At the LDA level, Pd2Ni5 (C2/m) shows a D(E) averaged from about 0.2 eV below to about 0.2 eV above EF of 1.687 states/eV per atom, a DOS spin polarization near EF of -79.61 % and a largest on-site spin moment of 0.704 μB.
At the r2SCAN level, bismuth at the germanium position in GeSi2O6 (C2) (1 in 4) shows a total spin magnetic moment of the cell of 1 μB and a largest on-site spin moment of 0.158 μB.